{"formula": "MgMnWBr7", "sg": "P2/c", "xc": "r2SCAN+U+rVV10", "enthalpy of formation [eV/atom]": -1.1}
{"formula": "CsBiP2S6", "sg": "P21", "xc": "r2SCAN+rVV10", "position of the strongest infrared absorption line [cm-1]": 652, "integrated molar absorption coefficient of the strongest IR line [km/mol per formula unit]": 567, "volume-normalized sum of all IR mode intensities [km/mol per Å³]": 12.15, "strongest IR peak intensity normalized to the sum of all IR intensities [%]": 18, "frequency of the highest optical mode at q = 0 neglecting LO–TO splitting [cm-1]": 661}
{"formula": "Lu4Nb2O11", "sg": "P-1, #2", "xc": "PBE", "density ρ [g/cm3]": 8.20, "formation energy with respect to competing phases [meV/atom]": 31, "cohesion energy [eV/atom]": 7.03}
{"formula": "La2Co2Cl", "sg": "P-6m2, #187", "xc": "r2SCAN", "density ρ [g/cm3]": 6.15}
{"formula": "ScCuGa", "sg": "Pnma", "xc": "PBE", "net spin moment [μB per atom]": 0.0}
{"formula": "Ca2Fe3O8", "sg": "C2", "case": "element: Fe", "xc": "r2SCAN, calibrated", "⁵⁷Fe Mössbauer isomer shift δ [mm/s]": 0.08}
{"formula": "K2IrH7", "sg": "Imm2, #44", "xc": "r2SCAN", "theoretical band gap [eV]": 4.5}
{"formula": "CsZn2InF6", "sg": "Fm-3m, #225", "xc": "HSE06", "theoretical smallest direct band-gap energy Eg,dir [eV]": 4.96}